Computed values

amorphous InGaZnO₄ with a low mass density of 5.53 g cm⁻³, O atom (bonded to 1 In, 1 Ga and 1 Zn; 2.65 Å from the defect) at interstitial H (charge -1; as a hydroxyl; nearest metals In at 2.5 Å, In at 2.7 Å, Ga at 2.9 Å, In at 3.0 Å and Ga at 3.0 Å); LAK on r2SCAN geometries (remark: such values missed their lab check; a learned potential made the glass; it may ionize in a larger cell; metals trap two of the electrons, and in HSE06 such forms are almost never as stable as charge +1); quadrupole coupling C_Q of ¹⁷O: 4.73 MHz